Simulation summary

compound & system & method & remark & core-level C 1s binding energy (from the vacuum level of the adsorbate-free surface, calibrated to one measured line) [eV] \\
\hline
dehydrated amorphous SiO₂ with strained, exposed Si sites and 1.4 free OH/nm² & C atom (bonded to 3 H and Al; C-Al 1.94 Å) of intact adsorbed AlMe2(OiPr), at a coverage of 0.69/nm² & PBEsol ΔSCF on r2SCAN+rVV10 geometries & its lab check passed, but had no case like this; one small patch, and a learned potential made the glass; the surface is metastable, as it has a lower form; at best metastable, as a reacted form is lower & 288.85 \\